Simulation summary

InGaPSb [Pmm2], -2.4% biaxial (001) strain at constant perpendicular cell length by CHGNet 0.3.0 (machine-learned potential) (remark: doubtful: it relaxed to a cell whose proportions differ from the given one's by over 8%) => strain energy per atom 9.691 meV atom⁻¹, average in-plane stress (tensile positive) -2.552 GPa
TaNbC [P3m1], (10-10) plane strained biaxially by +4.5% by PET-OMat-S (machine-learned potential) => strain energy per atom 68.84 meV atom⁻¹, average in-plane stress (tensile positive) 17.16 GPa
Zn<sub>2</sub>SnGeO<sub>6</sub> [R3], (0001) plane strained biaxially by +1.5% by rigid-ion Morse (force field) => strain energy per atom 5.519 meV atom⁻¹, average in-plane stress (tensile positive) 5.663 GPa
InAlPAs [P3m1], +4.5% strain along [11-20], no Poisson relaxation by PET-MAD-S 1.6 (machine-learned potential) => strain energy per atom 16.77 meV atom⁻¹, uniaxial stress (+ tensile, − compressive) 4.789 GPa
epsilon-FeSi [P2<sub>1</sub>3], +1.6% biaxial (001) strain at constant perpendicular cell length by r²SCAN => strain energy per atom 9.335 meV atom⁻¹, average in-plane stress (tensile positive) 8.562 GPa
LaRu<sub>3</sub>Si<sub>2</sub> [P6/mmm], (0001) plane strained biaxially by -1.2% by PET-OMAD-S (machine-learned potential) => strain energy per atom 5.184 meV atom⁻¹, average in-plane stress (tensile positive) -3.503 GPa
SiO<sub>2</sub> [P6<sub>4</sub>22], (0001) plane strained biaxially by -1.6% by non-SCC DFTB (tight binding) => strain energy per atom 2.875 meV atom⁻¹, average in-plane stress (tensile positive) -2.199 GPa
TiTaC<sub>2</sub> [C2/m], uniaxial [001] strain of +1.5% by PET-OMAD-S (machine-learned potential) => strain energy per atom 2.577 meV atom⁻¹, uniaxial stress (+ tensile, − compressive) 5.420 GPa
trigonal Te [P3<sub>1</sub>21], uniaxial [11-20] strain of -1.5% by r²SCAN => strain energy per atom 0.361 meV atom⁻¹, uniaxial stress (+ tensile, − compressive) -0.205 GPa
AgCuSnSe<sub>3</sub> [Cm], uniaxial [100] strain of +0.75% by MACE-MPA-0 (machine-learned potential) => strain energy per atom 0.226 meV atom⁻¹, uniaxial stress (+ tensile, − compressive) 0.371 GPa
SnNCl [P3m1], uniaxial [1-100] strain of -3% by PBE+D3 => strain energy per atom 7.004 meV atom⁻¹, uniaxial stress (+ tensile, − compressive) -3.878 GPa
Ge<sub>5</sub>Si<sub>3</sub> [P3m1], uniaxial [11-20] strain of +1% by Tersoff (force field) => strain energy per atom 0.976 meV atom⁻¹, uniaxial stress (+ tensile, − compressive) 1.449 GPa
Sr<sub>2</sub>PdO<sub>3</sub> [Immm], (100) plane strained biaxially by -1.5% by GGA-PBE => strain energy per atom 6.503 meV atom⁻¹, average in-plane stress (tensile positive) -4.425 GPa
YScGaN<sub>3</sub> [P3m1], (0001) plane strained biaxially by -1% by GGA-PBE => strain energy per atom 3.256 meV atom⁻¹, average in-plane stress (tensile positive) -4.257 GPa
KO<sub>3</sub>Br [R3m], [0001]–[11-20] shear strain: +3% by MACE-MPA-0 (machine-learned potential) => strain energy per atom 0.510 meV atom⁻¹, shear component of the stress tensor 0.281 GPa
KNaAl2Te4 [I422], +3% uniaxial strain along [001], other dimensions held by vdW-DF-cx => strain energy per atom 6.297 meV atom⁻¹, uniaxial stress (+ tensile, − compressive) 2.082 GPa
39R-SiC, (0001) plane strained biaxially by +4.5% by PET-OMAD-S (machine-learned potential) => strain energy per atom 67.49 meV atom⁻¹, average in-plane stress (tensile positive) 21.24 GPa
YAlO<sub>3</sub> [R-3c], (0001) plane strained biaxially by +1.5% by PET-MAD-S 1.6 (machine-learned potential) => strain energy per atom 7.101 meV atom⁻¹, average in-plane stress (tensile positive) 7.285 GPa
Cs<sub>2</sub>IBr [Fm-3m], (001) plane strained biaxially by -0.8% by SevenNet-0 (machine-learned potential) => strain energy per atom 0.226 meV atom⁻¹, average in-plane stress (tensile positive) -0.084 GPa
In<sub>2</sub>GeSiO<sub>7</sub> [Cm], (001) plane strained biaxially by +3.6% by SevenNet-l3i5 (machine-learned potential) => strain energy per atom 16.23 meV atom⁻¹, average in-plane stress (tensile positive) 5.562 GPa
WMoSe<sub>4</sub>, isolated sheet, +1.5% equibiaxial in-plane strain by SevenNet-0 (machine-learned potential) => strain energy per atom 5.849 meV atom⁻¹, average in-plane stress σ<sub>2D</sub> (+ tensile, − compressive) 1.903 N/m
Sc<sub>3</sub>InAl<sub>2</sub>N<sub>6</sub> [P4mm], (001) plane strained biaxially by +1.6% by GGA-PBE => strain energy per atom 5.601 meV atom⁻¹, average in-plane stress (tensile positive) 4.949 GPa
SrCaZrTiO<sub>6</sub> [P-42c], uniaxial [001] strain of +1% by PET-OMAD-S (machine-learned potential) => strain energy per atom 1.103 meV atom⁻¹, uniaxial stress (+ tensile, − compressive) 2.841 GPa
GeSiO<sub>4</sub> [I4<sub>1</sub>md], +1% strain along [110], no Poisson relaxation by rigid-ion Morse (force field) => strain energy per atom 1.183 meV atom⁻¹, uniaxial stress (+ tensile, − compressive) 4.223 GPa
wurtzite AlAs [P63mc], +3% biaxial strain in the (0001) plane by CHGNet 0.3.0 (machine-learned potential) => strain energy per atom 8.844 meV atom⁻¹, average in-plane stress (tensile positive) 2.200 GPa
anatase TiO2 [I41/amd], +1% biaxial strain in the (001) plane by GGA-PBE => strain energy per atom 1.845 meV atom⁻¹, average in-plane stress (tensile positive) 2.601 GPa
Ta2SSe3 [R3m], +3% biaxial strain in the (0001) plane by PBE+D3(BJ) => strain energy per atom 22.41 meV atom⁻¹, average in-plane stress (tensile positive) 5.646 GPa
GeSc2SeTe3 [Imm2], +0.75% uniaxial strain along [001] by GGA-PBEsol => strain energy per atom 0.384 meV atom⁻¹, uniaxial stress (+ tensile, − compressive) 0.661 GPa
SnSi<sub>2</sub>Ge<sub>3</sub> [I-4m2], (001) plane strained biaxially by +1.5% by GGA-PBEsol => strain energy per atom 3.798 meV atom⁻¹, average in-plane stress (tensile positive) 1.766 GPa
Ga<sub>2</sub>AlAs<sub>3</sub> [Imm2], (001) plane strained biaxially by +0.8% by GFN1-xTB (tight binding) => strain energy per atom 0.750 meV atom⁻¹, average in-plane stress (tensile positive) 0.631 GPa
Sr<sub>3</sub>HfTi<sub>2</sub>O<sub>9</sub> [P4/mmm], +2% biaxial (001) strain at constant perpendicular cell length by SevenNet-l3i5 (machine-learned potential) => strain energy per atom 12.54 meV atom⁻¹, average in-plane stress (tensile positive) 7.389 GPa
Cu2WS2Se2 [P2], +3% uniaxial strain along [010] by rev-vdW-DF2 => strain energy per atom 4.859 meV atom⁻¹